Within r2SCAN+rVV10, the reaction Mo(PhEt)(PhEt·H)* + H2 → MoH(PhEt)* + PhEt·H2 on β-Si3N4(0001) with 6.0 OH and 6.0 NH per nm², carrying the product of O-H* + Mo(PhEt)2 → O-Mo(PhEt)(PhEt·H)* (1.50 nm² cell) (remark: the reference surface relaxed to a lower form; the slab has a lower form; the surface rearranged as it relaxed) is found to have a transition-state Bader charge of the reacting Mo atom of 1.53 e and a transition-state Bader charge of the reacting C atom of -0.11 e.

The reaction Hf(NMe2)4 → C8H23HfN4* + H* (by C-H scission, on the surface's metal atoms; Hf(NMe2)4 = tetrakis(dimethylamido)hafnium) at a full inhibitor layer of aniline (bound by aniline → C6H6N* + ½ H2; 4.0 per nm²), less one molecule per cell, on Ru(0001), with a quarter layer of O in hcp hollows (2×2) (1.76 nm² cell) was studied in r2SCAN+rVV10, where its C–H distance between the reacting atoms in the transition state equals 1.82 angstrom, its H–Ru distance between the reacting atoms in the transition state equals 1.76 angstrom and its C–Ru distance between the reacting atoms in the transition state equals 2.74 angstrom.

The reaction [C4H3S]* + Mo(CO)6 → [C4H3S]Mo(CO)5* + CO at a full inhibitor layer of thiophene (bound by thiophene → C4H3S* + ½ H2; 3.9 per nm²) on pristine TiN(100) (1.78 nm² cell) was studied in optB88-vdW//r2SCAN+rVV10 (remark: not checked against measurements; its electronic state is in doubt), where its activation energy from the adsorbed state equals 1.20 eV.

Within transition-state theory on ωB97M-V//r2SCAN+rVV10, the reaction Si-H* + GeCl4 → Si-Cl* + GeHCl3 on Si(110) surface with each topmost Si atom capped by one hydrogen atom (1.25 nm² cell, gas at 10 Pa) (remark: r2SCAN+rVV10 missed its lab check on sticking probabilities) is found to have an Arrhenius activation energy of the reaction from the adsorbed state at 250 °C of 1.98 eV, a log10 of the first-order rate constant for reaction of the adsorbed species, in s⁻¹, at 250 °C of -7.0, a log10 of the back-reaction rate constant in s⁻¹ at 250 °C of -11.4 and a base-10 logarithm of the reactive sticking coefficient, 250 °C of -20.1.